{"compound": "tetragonal CaLa₂Pd₂", "space_group": "P4/mbm", "system": "neutral Caᵢ, 30-atom cell, from the pure elements", "method": "TM", "remark": "doubtful: it includes the strain energy of another functional's geometry", "formation energy [eV]": 2.39}
{"compound": "orthorhombic Mn₃AlB₄", "space_group": "Pmmm", "system": "neutral Al_B (3-fold site), 32-atom cell, from the pure elements", "method": "DFT-PBEsol", "formation energy [eV]": 4.38}
{"compound": "cubic Yb₄Os₇Ge₆", "space_group": "Im3̄m", "system": "neutral Bᵢ, 34-atom cell, from the pure elements", "method": "PET-OMat-S (machine-learned potential)", "formation energy [eV]": 0.95}
{"compound": "triclinic H₂Pb₃O₃I₂", "space_group": "P1̄", "system": "neutral V_I (1-fold site), 40-atom cell, from the pure elements", "method": "MACE-MPA-0 (machine-learned potential)", "formation energy [eV]": 1.89}
{"compound": "monoclinic Ge₅Si₂C₉", "space_group": "Pm", "system": "neutral Geᵢ, 32-atom cell, from the pure elements", "method": "DFT-r2SCAN", "remark": "doubtful: it includes the strain energy of another functional's geometry", "formation energy [eV]": 3.21}
{"compound": "Sr2HfTe4", "space_group": "Pbam", "system": "neutral Te vacancy (5-fold site), 28-atom cell, from the pure elements", "method": "vdW-DF2", "remark": "doubtful: it includes the strain energy of another functional's geometry", "formation energy [eV]": 2.95}
{"compound": "tetragonal HfV₂Ga₄", "space_group": "I4/mmm", "system": "neutral v_Hf, 28-atom cell, from the pure elements", "method": "MACE-MPA-0 (machine-learned potential)", "formation energy [eV]": 1.56}
{"compound": "tetragonal AgAlSiTe₄", "space_group": "I4̄", "system": "neutral V_Al, 35-atom cell, from the pure elements", "method": "optB88-vdW", "remark": "doubtful: it includes the strain energy of another functional's geometry", "formation energy [eV]": 2.89}
{"compound": "W2SSeTe2", "space_group": "P3m1", "system": "neutral S vacancy, 24-atom cell, from the pure elements", "method": "r²SCAN+rVV10", "formation energy [eV]": 4.19}
{"compound": "cubic Ti₆Al₂O", "space_group": "Fm3̄m", "system": "neutral V_Al, 36-atom cell, from the pure elements", "method": "DFT (LDA)", "remark": "doubtful: it includes the strain energy of another functional's geometry", "formation energy [eV]": 4.32}
{"compound": "monoclinic In₃PAsSb", "space_group": "Pm", "system": "neutral P_As (site 2 of 2), 24-atom cell, from the pure elements", "method": "SevenNet-0 (machine-learned potential)", "formation energy [eV]": 0.13}
{"compound": "tetragonal ZrTa₂C₃", "space_group": "I4/mmm", "system": "neutral V_C (next to 2 Ta and 4 Zr), 30-atom cell, from the pure elements", "method": "DFT-r2SCAN", "formation energy [eV]": 0.80}
{"compound": "monoclinic AlB₆N₇", "space_group": "C2", "system": "neutral Hᵢ, 56-atom cell, from the pure elements", "method": "DFT-PBEsol", "formation energy [eV]": 4.00}
{"compound": "tetragonal ordered Cs₁.₅Rb₀.₅S", "space_group": "P4̄m2", "system": "neutral V_Cs (site 3 of 3), 24-atom cell, from the pure elements", "method": "DFT-PBEsol", "formation energy [eV]": 2.62}
{"compound": "trigonal Pt₃CuAl₆", "space_group": "P3m1", "system": "neutral Cu_Al (site 5 of 6), 40-atom cell, from the pure elements", "method": "DFT-PBEsol", "formation energy [eV]": 1.32}
{"compound": "monoclinic ordered PbS₀.₅Se₀.₅", "space_group": "Cm", "system": "neutral Hᵢ, 36-atom cell, from the pure elements", "method": "r²SCAN+SOC", "remark": "doubtful: it includes the strain energy of another functional's geometry", "formation energy [eV]": 0.88}
{"compound": "orthorhombic CoAsO₄", "space_group": "Pnc2", "system": "neutral Co_As, 48-atom cell, from the pure elements", "method": "GAM", "remark": "doubtful: it includes the strain energy of another functional's geometry", "formation energy [eV]": 1.74}
{"compound": "tetragonal Cu₂Ge", "space_group": "P4/nmm", "system": "neutral Geᵢ, 24-atom cell, Cu-rich", "method": "WC", "remark": "doubtful: it includes the strain energy of another functional's geometry", "formation energy [eV]": 1.08}
{"compound": "tetragonal Fe₂AlGe", "space_group": "P4/mmm", "system": "neutral Al_Ge, 32-atom cell, from the pure elements", "method": "DFT (LDA)", "remark": "doubtful: it includes the strain energy of another functional's geometry", "formation energy [eV]": -0.66}
{"compound": "trigonal Ga₆PSb₅", "space_group": "P3m1", "system": "neutral V_Ga (site 4 of 6), 36-atom cell, from the pure elements", "method": "SevenNet-0 (machine-learned potential)", "formation energy [eV]": 1.20}
{"compound": "Mn3Ir", "space_group": "Pm-3m", "system": "neutral C interstitial, 32-atom cell, Mn-rich", "method": "mBEEF", "remark": "doubtful: it includes the strain energy of another functional's geometry", "formation energy [eV]": 0.41}
{"compound": "trigonal Ba₃ScTa₂O₉", "space_group": "P3̄m1", "system": "neutral Oᵢ, 30-atom cell, from the pure elements", "method": "DFT-r2SCAN", "formation energy [eV]": -1.32}
{"compound": "tetragonal UOSe", "space_group": "P4/nmm", "system": "neutral Liᵢ, 24-atom cell, from the pure elements", "method": "DFT-r2SCAN", "remark": "doubtful: it includes the strain energy of another functional's geometry", "formation energy [eV]": -4.51}
{"compound": "Nb4Mo5", "space_group": "P-3m1", "system": "neutral Mo vacancy (next to 8 Nb), 36-atom cell, Nb-rich", "method": "r²SCAN+SOC", "remark": "doubtful: it includes the strain energy of another functional's geometry", "formation energy [eV]": 2.86}
{"compound": "MgZn6Te7", "space_group": "R3m", "system": "neutral Te-on-Zn antisite (site 6 of 6), 42-atom cell, from the pure elements", "method": "DFT-PBEsol", "formation energy [eV]": 2.52}
{"compound": "triclinic Cs₃YF₆", "space_group": "P1̄", "system": "neutral V_F (site 3 of 3), 30-atom cell, from the pure elements", "method": "vdW-DF-C09", "remark": "doubtful: it includes the strain energy of another functional's geometry", "formation energy [eV]": 6.69}
{"compound": "orthorhombic Ba₃SnS₄", "space_group": "Pmm2", "system": "neutral V_S (next to 6 Ba), 32-atom cell, from the pure elements", "method": "DFT-PBEsol", "formation energy [eV]": 4.26}
{"compound": "cubic TaPtAl", "space_group": "F4̄3m", "system": "neutral Pt_Ta, 24-atom cell, from the pure elements", "method": "optB86b-vdW", "remark": "doubtful: it includes the strain energy of another functional's geometry", "formation energy [eV]": 2.32}
{"compound": "rhombohedral In₃Al₃PAs₅", "space_group": "R3", "system": "neutral P_Al (site 2 of 3), 24-atom cell, from the pure elements", "method": "DFT-r2SCAN", "formation energy [eV]": 2.96}
{"compound": "monoclinic Na₂Te₃Mo₃O₁₆", "space_group": "C2", "system": "neutral Liᵢ, 24-atom cell, from the pure elements", "method": "r²SCAN-L", "remark": "doubtful: it includes the strain energy of another functional's geometry", "formation energy [eV]": -1.57}
{"compound": "orthorhombic Pd₄NiCuSn₂", "space_group": "Pmmm", "system": "neutral Sn_Pd (site 1 of 3), 32-atom cell, from the pure elements", "method": "DFT-r2SCAN", "formation energy [eV]": 1.64}
{"compound": "orthorhombic Hf₂N", "space_group": "Pnnm", "system": "neutral Nᵢ, 24-atom cell, N-rich", "method": "DFT-PBEsol", "formation energy [eV]": -3.24}